Calculated properties

## H$_2$MnFeO$_4$ (Pmc2$_1$, no. 26), -1% axial strain in the [010] direction
PBEsol results
V/N: 8.0 Å³ per atom

## RuB$_4$ (Pnnm, no. 58), at p = 4 GPa
PBE results
V/N: 8.1 Å³ per atom